Calculated properties

According to DFT-LDA, a Pb2Sn2S3Te(100) slab (P-1, no. 2) (thickness t = 20.7 Å) (remark: doubtful: it includes the strain energy of another functional's geometry) has a surface energy of 0.51 J/m².

At the HSE level, a (100) thin film of TaWMo (roughly 13 Å in thickness, outermost Mo sites occupied by Co) shows a work function of 3.87 eV.